hybrid DFT (HSE06) run on (UO2)2(C2O4)(OH)2·2H2O (space group P-1) finished: theoretical direct band gap = 4.28 eV, theoretical E_gap with SO coupling = 4.06 eV, theoretical lowest direct energy gap with spin–orbit effects = 4.09 eV
hybrid DFT (HSE06) run on CuAlTeSe (space group Cc) finished: theoretical direct band gap = 2.17 eV, theoretical E_gap with SO coupling = 2.06 eV, theoretical lowest direct energy gap with spin–orbit effects = 2.06 eV
hybrid DFT (HSE06) run on SrFeGe (space group P4/nmm) finished: theoretical direct band gap = 0.41 eV
hybrid DFT (HSE06) run on AlPoBr (space group P21/c) finished: theoretical direct band gap = 3.06 eV, theoretical E_gap with SO coupling = 2.44 eV, theoretical lowest direct energy gap with spin–orbit effects = 2.47 eV
hybrid DFT (HSE06) run on La2(SeO3)3 (space group P-1) finished: theoretical direct band gap = 5.50 eV, theoretical E_gap with SO coupling = 5.47 eV
hybrid DFT (HSE06) run on CsNaLiH3 (space group Cmcm) finished: theoretical direct band gap = 4.07 eV, theoretical E_gap with SO coupling = 3.86 eV
hybrid DFT (HSE06) run on C6H16Cl6HfN2S2 (space group P21/c) finished: theoretical direct band gap = 4.98 eV, theoretical E_gap with SO coupling = 4.98 eV, theoretical lowest direct energy gap with spin–orbit effects = 4.98 eV
hybrid DFT (HSE06) run on NdTa7O19 (space group P-6c2) (remark: 4f levels left out) finished: theoretical direct band gap = 4.77 eV, theoretical E_gap with SO coupling = 4.61 eV, theoretical lowest direct energy gap with spin–orbit effects = 4.64 eV
hybrid DFT (HSE06) run on Hf3Au4Sn4 (space group I-42m) finished: theoretical direct band gap = 1.28 eV, theoretical E_gap with SO coupling = 0.60 eV, theoretical lowest direct energy gap with spin–orbit effects = 1.18 eV
GW (G0W0 from r2SCAN) run on As2Te2S (space group R-3m) finished: theoretical direct band gap = 1.00 eV, quasiparticle residue at the top of the valence band = 0.76, quasiparticle renormalization factor Z at the CBM = 0.77, theoretical E_gap with SO coupling = 0.74 eV, theoretical lowest direct energy gap with spin–orbit effects = 0.78 eV
hybrid DFT (HSE06) run on LiSrAs (space group Pnma) finished: theoretical direct band gap = 1.72 eV, theoretical E_gap with SO coupling = 1.66 eV
hybrid DFT (HSE06) run on BaVO3Cl (space group Pnma) finished: theoretical direct band gap = 3.67 eV, theoretical E_gap with SO coupling = 3.62 eV
hybrid DFT (HSE06) run on RbNa2TaO4 (space group I-42m) finished: theoretical direct band gap = 5.70 eV, theoretical E_gap with SO coupling = 5.57 eV, theoretical lowest direct energy gap with spin–orbit effects = 5.68 eV
hybrid DFT (HSE06) run on Cs3CePu2S6 (space group C2/m) finished: theoretical direct band gap = 2.63 eV
hybrid DFT (HSE06) run on Na15SnGe8P (space group Cmcm) finished: theoretical direct band gap = 0.22 eV
DFT (r2SCAN) run on Rb2Hf6O13 (space group C2/m) finished: theoretical direct band gap = 5.45 eV, theoretical E_gap with SO coupling = 5.17 eV
hybrid DFT (HSE06) run on Cs2PoO3 (space group P321) finished: theoretical direct band gap = 4.63 eV, theoretical E_gap with SO coupling = 4.36 eV, theoretical lowest direct energy gap with spin–orbit effects = 4.49 eV
DFT (r2SCAN) run on Zn3(AsO4)2 (space group C2/c) finished: theoretical direct band gap = 3.15 eV
hybrid DFT (HSE06) run on C4H8Cl3MoO2 (space group P-1) finished: theoretical direct band gap = 2.88 eV
hybrid DFT (HSE06) run on Ag10Si3S11 (space group P-1) finished: theoretical direct band gap = 2.33 eV, theoretical E_gap with SO coupling = 2.00 eV
hybrid DFT (HSE06) run on NaTl2InCl6 (space group I4/m) finished: theoretical direct band gap = 4.85 eV, theoretical E_gap with SO coupling = 4.48 eV, theoretical lowest direct energy gap with spin–orbit effects = 4.85 eV
hybrid DFT (HSE06) run on CoCrO3 (space group R-3) finished: theoretical direct band gap = 3.84 eV
hybrid DFT (HSE06) run on NaCaNpCl6 (space group P-31c) finished: theoretical direct band gap = 3.96 eV
hybrid DFT (HSE06) run on Sr2ZnUS5 (space group Cmc21) finished: theoretical direct band gap = 2.04 eV